Calculated properties

Q: What does ωB97M-V//ωB97X-D3(BJ) give for the gas-phase dissociation Si(SiMe3)Cl2⁺ → SiCl2 + SiMe3⁺ (remark: not checked against measurements)?
A: The E_diss at 0 K is 1.12 eV.

Task: estimate the ωB97M-V//ωB97X-D3(BJ) result for the gas-phase dissociation C2F5CH=CH2⁻ (much stretched) → CF3CFCHCH2 + F⁻ (parent molecule: 3,3,4,4,4-pentafluoro-1-butene) (remark: not checked against measurements; the ion is at best metastable; a dipole-bound anion wouldn't show in this basis).
Answer: E_diss at 0 K 0.91 eV

Task: estimate the ωB97M-V//ωB97X-D3(BJ) result for the gas-phase dissociation HfCp(OMe)⁺ → Hf(OMe)⁺ + Cp (remark: not checked against measurements).
Answer: E_diss at 0 K 4.45 eV

Task: estimate the ωB97M-V//ωB97X-D3(BJ) result for the gas-phase reaction SF₃Cl⁻ → SF₃⁻ + Cl (remark: not checked against measurements).
Answer: E_diss at 0 K 1.69 eV